Calculated properties

* Al₄In₃Sb₇ in R3m: PET-OMat-S (machine-learned potential) lowest q = 0 optical phonon frequency ν_opt (minus sign if imaginary) 22.64 cm-1
* AlGa₃InP₅ in R3m: SevenNet-l3i5 (machine-learned potential) lowest q = 0 optical phonon frequency ν_opt (minus sign if imaginary) 47.84 cm-1
* Cd₃Hg₂MgSe₆ in P3m1: PET-OMAD-S (machine-learned potential) lowest q = 0 optical phonon frequency ν_opt (minus sign if imaginary) 16.87 cm-1
* Ag₂Au₃Cu in C2/m: r2SCAN meta-GGA lowest q = 0 optical phonon frequency ν_opt (minus sign if imaginary) 60.98 cm-1
* Al₅In₂Sb₇ in R3m: MACE-MPA-0 (machine-learned potential) lowest q = 0 optical phonon frequency ν_opt (minus sign if imaginary) 24.00 cm-1
* Se₂Te₆TiZr₃ in P2/m: rVV10 lowest q = 0 optical phonon frequency ν_opt (minus sign if imaginary) 31.28 cm-1
* H₆IrK₂Na in Fm3̄m, +0.8% biaxial strain in the (110) plane: DFT (PBEsol) lowest q = 0 optical phonon frequency ν_opt (minus sign if imaginary) 117.2 cm-1, ⟨ε∞⟩ 3.531, directionally averaged long-wavelength refractive index 1.879
* K2CaZnF6 in Fm-3m: DFT (PBEsol) lowest q = 0 optical phonon frequency ν_opt (minus sign if imaginary) -71.17 cm-1, ⟨ε∞⟩ 2.225, directionally averaged long-wavelength refractive index 1.492, birefringence (ne − no) 0.000
* GePb2Si2C4Sn in P1, +1% uniaxial strain along [001]: HSE06 hybrid DFT lowest q = 0 optical phonon frequency ν_opt (minus sign if imaginary) 91.47 cm-1
* MgCd2HgSe4 in I-42m, -2.4% biaxial strain in the (001) plane: DFT (PBEsol) lowest q = 0 optical phonon frequency ν_opt (minus sign if imaginary) 30.94 cm-1
* antiperovskite Ca₃OSn: rev-vdW-DF2 (remark: doubtful) lowest q = 0 optical phonon frequency ν_opt (minus sign if imaginary) 115.3 cm-1
* NiAgBi4 in P4/mmm: HSE06 hybrid DFT lowest q = 0 optical phonon frequency ν_opt (minus sign if imaginary) 37.67 cm-1
* Rb2MgZnSTe2 in Cm, on the lattice of K2MgZnSTe2: DFT (PBEsol) lowest q = 0 optical phonon frequency ν_opt (minus sign if imaginary) 55.67 cm-1, ⟨ε∞⟩ 5.268, directionally averaged long-wavelength refractive index 2.295
* CdMg₂O₄Zn in P4̄m2: DFT-LDA lowest q = 0 optical phonon frequency ν_opt (minus sign if imaginary) 79.52 cm-1
* NbRe₂Zr in P4/mmm, +2.25% shear strain between [100] and [001]: r2SCAN meta-GGA lowest q = 0 optical phonon frequency ν_opt (minus sign if imaginary) 125.6 cm-1
* CGe₅Si₂ in P3m1, +0.75% uniaxial strain along [11-20]: DFT (PBEsol) lowest q = 0 optical phonon frequency ν_opt (minus sign if imaginary) 57.37 cm-1